DFT results

Compound & System & Theory & Remark & Result \\
\hline
a-In$_{2}$O$_{3}$ & reaction In-O + NH3 → In-NH2 + H-O of one molecule with one In-O bond, one representative scissile bond (2.15 Å), attacked In centre bound to 5 O, leaving-group O bound to 4 In at 99°, 102° and 107° to the scissile bond & rev-vdW-DF2 on r2SCAN+rVV10 geometries & barely checked against measurements; a learned potential made the glass; other bonds change too; probably about 0.2 eV too low, to judge by coupled cluster on molecules; the search is unsure in glasses with a metal; includes the molecule's move from another atom, where it may react more easily; next to no barrier is left with zero-point energy; the attacked bond doesn't fully break & E$_{TS}$ − E(lowest state of the molecule beside the bond) 0.04 eV \\
H/Ge(110) surface, H-covered everywhere but the reaction site & reaction GeH3SiH3(g) → GeH2SiH3* + H* (dissociative adsorption) at two bonded surface atoms (bare Ge and bare Ge), 1.36 nm² surface cell & rev-vdW-DF2//r2SCAN+rVV10 & r2SCAN+rVV10 missed its lab check on barriers & forward reaction barrier from the adsorbed state 0.76 eV; ΔE$_{TS}$ with reactants at infinite separation as reference 0.38 eV; reverse activation barrier E$_{a}$(rev) 1.81 eV; energetic span of the reaction path (largest rise from any state to a later one) 0.76 eV \\
OH-terminated α-cristobalite SiO$_{2}$(101) with 4.9 OH nm⁻² as single silanols & reaction O-AlEt2* + H2O2 → O-AlEt(OOH)* + C2H6 (co-reactant's ligand exchange; following O-H* + AlEt3 → O-AlEt2* + C2H6; the grafted Al is bonded to one O and one OH of the surface), 1.63 nm² supercell & RPBE//r2SCAN+rVV10 & r2SCAN+rVV10 missed its lab check on barriers & barrier height ΔE‡ referenced to the adsorbed reactant state 0.82 eV; saddle-point energy relative to the reactant asymptote 0.33 eV; transition-state energy relative to the adsorbed products 1.39 eV \\
clean GaP(001)-2×4 reconstruction with mixed dimers & reaction AsH2C(CH3)3(g) → AsHC(CH3)3* + H* (dissociative adsorption; AsHC(CH3)3 goes to the Ga atom and H to the P atom) at the two atoms of one dimer (bare Ga and bare P), 2.36 nm² supercell & HSE06-D3(BJ)//r2SCAN+rVV10 & r2SCAN+rVV10 missed its lab check on barriers & barrier height ΔE‡ referenced to the adsorbed reactant state 0.94 eV; saddle-point energy relative to the reactant asymptote -0.09 eV; reverse activation barrier E$_{a}$,r 1.20 eV \\